First-principles data

* 1T-TiS2, under uniaxial strain of -1% in the [11-20] direction: GFN1-xTB (tight binding) (remark: doubtful: it relaxed to a cell whose proportions differ from the given one's by over 8%; without LO-TO splitting) top optical phonon 313 cm⁻¹
* rhombohedral ZrV2C2 (R-3m, no. 166): PBEsol+DMFT largest lasting moment of a d shell in the paramagnet 0.095 μB, largest instantaneous moment of a d shell 1.752 μB, mass enhancement of the quasiparticles 1.186